Calculated properties

We ran r²SCAN+U+rVV10 on CsNiRuCl6 (P312) and found that its ΔE to next VB (same spin) is 0.00 eV.
When Y4RhSe2S (P2/m) is calculated with r2SCAN, the real permittivity ε′ at 633 nm is 6.4 and the imaginary dielectric function ε2(633 nm) is 4.1.
When Au7GaBi2 (P-4m2) is calculated with r2SCAN, the Au 5d partial density of states at the Fermi level per eV per Au atom is 0.090, the Ga 4s partial density of states at the Fermi level per eV per Ga atom is 0.15, the Ga 4p partial density of states at the Fermi level per eV per Ga atom is 0.33, the Bi 6s partial density of states at the Fermi level per eV per Bi atom is 0.009 and the Bi 6p partial density of states at the Fermi level per eV per Bi atom is 0.68.
We ran r2SCAN on Ni9ZnAs2 (I4/mmm) and found that its shortest Ni–As distance is 2.46 Å, its Ni–Ni nearest-neighbor distance is 2.47 Å and its shortest Ni–Zn distance is 2.49 Å.